HSE06 hybrid DFT gives a neutral N interstitial in Ba6RhSb2 (P31m) (27-atom cell) a near-Fermi-level density of states (DOS, window half-width ≈ 0.4 eV) of 0.636 states/eV per atom. HISS gives NbFeIrAl(110) surface (F-43m) (6.4 Å film) (remark: doubtful: it includes the strain energy of another functional's geometry) a surface energy per unit area of 1.7 J/m². HSE12s gives Au2GeBi2(100) surface (P-1) (7.9 Å film) (remark: doubtful: it includes the strain energy of another functional's geometry) a surface energy per unit area of 0.3 J/m². PET-MAD-S 1.6 (machine-learned potential) predicts that ordered Ta0.2Nb0.8 (I4/m) has a volume of 18 Å^3/atom. DFT (PBEsol) gives the (010) surface of Hf5Ga (Cmmm) (6.5 Å film) a vacuum work function of 4.1 eV. HISS predicts that Be6Mn8Si6O24SeS (P23) (remark: not the ground state) has an isotropic shear modulus μ (Hill approximation) of 50.63 GPa, a VRH-averaged elastic modulus E of 134.2 GPa, a maximum zone-centre vibrational frequency of the computational cell of 1050 cm⁻¹, a largest atomic spin magnetic moment of 4.369 Bohr magnetons, an energy relative to the composition-weighted average of Be3Mn4Si3O12S and Be3Mn4Si3O12Se in their P-43n forms of 0.722 meV atom⁻¹ and a polycrystalline Poisson's ratio ν (Hill average) of 0.326. r²SCAN+SOC gives LaPtGa2Al (Imm2) a near-Fermi-level density of states (DOS, window half-width ≈ 0.2 eV) of 0.443 states/eV per atom. DFT-LDA predicts that NiCu2Sn4(10-11) surface (R-3m) (10.8 Å film) has a near-Fermi-level density of states (DOS, window half-width ≈ 0.2 eV) of 0.418 states/eV per atom. r²SCAN+rVV10 gives Re substituting for Sn in Cu2ZnSnS4 (I-42m) (1 in 5) an energy of substitution of 1.8 eV. HSE06+D3(BJ) gives W substituting for Mo (next to 6 S) in MoVS3Te (P-6m2) (1 in 6) a near-Fermi-level density of states (DOS, window half-width ≈ 0.4 eV) of 0.141 states/eV per atom, a spin polarization ratio near the Fermi energy of 31.52 %, a cell spin magnetic moment of 6.548 Bohr magnetons and a largest atomic spin magnetic moment of 1.206 Bohr magnetons. rVV10 predicts that Fe2Ga2S5 (P63/mmc) (remark: not the ground state) has a volume of 19 Å^3/atom. r2SCAN meta-GGA predicts that a substitutional magnesium impurity at the scandium site in Sc2Mn3Fe (P63/mmc) (1 in 12) (remark: doubtful) has a near-Fermi-level density of states (DOS, window half-width ≈ 0.4 eV) of 0.886 states/eV per atom, a spin polarization ratio near the Fermi energy of 1.68 %, a cell spin magnetic moment of 7.59 Bohr magnetons and a largest atomic spin magnetic moment of 2.468 Bohr magnetons. N12 gives a substitutional mercury impurity at the silver site (site 1 of 2) in Ag3F8 (P21/c) (8.33% Hg) a near-Fermi-level density of states (DOS, window half-width ≈ 0.4 eV) of 0.310 states/eV per atom. HSE06 hybrid DFT gives ordered Sn0.6Ge0.4 (Cm) a near-Fermi-level density of states (DOS, window half-width ≈ 0.4 eV) of 0.379 states/eV per atom. rMS-RPBEl gives a substitutional antimony impurity at the tellurium site (site 2 of 2) in Cd3Zn3S4Te2 (P3m1) (1 in 8) (remark: doubtful: it includes the strain energy of another functional's geometry) an energy of substitution of 1.4 eV. DFT (PBEsol) gives a substitutional lead impurity at the lithium site in LiCl (lithium chloride) (F-43m) (1 in 27) an energy of substitution of 4.6 eV.